Calculated properties

Crystal & Space group & Functional & Formation energy from the elements [eV per atom] \\
\hline
Cr$_{2}$NiIn & P2$_{1}$/m & r²SCAN & 0.0 \\
BeAl$_{2}$GeN$_{4}$ & Pc & HSE & -1.1 \\
Sn2RuSe6 & P21/m & r²SCAN & -0.4 \\
Er$_{2}$FeNiC$_{2}$ & P4$_{2}$/mmc & r²SCAN & -0.4 \\
RhVOF$_{4}$ & P$\bar{1}$ & r2SCAN+U & -2.4 \\
CHPNF$_{5}$ & Pnma & HSE06+D3 & -1.7 \\
NiHf$_{2}$GeTe$_{5}$ & P6$_{3}$/mmc & r2SCAN+rVV10 & -0.4 \\
NbCo$_{2}$As$_{3}$ & C2/m & r2SCAN+rVV10 & -0.3 \\